Simulation summary

With r2SCAN meta-GGA, we obtain for ScNi₃ (space group R3̄m) a net moment of 0.17 μB/atom.

Calculations on Ge: germanium with 2 O added and 1 Ge removed, in charge state −2, structure 96fbc1 with r2SCAN meta-GGA yield an energy from the start of -0.85 eV.